First-principles data

Task: estimate the SevenNet-0 (machine-learned potential) result for Ba2CaScTi2O9 (#164) (remark: doubtful: the cell and its end members may not have kept one structure).
Answer: mixing energy relative to Ba3ScTi2O9 and Ca3ScTi2O9 in the P-3m1 structure 8.146 meV/atom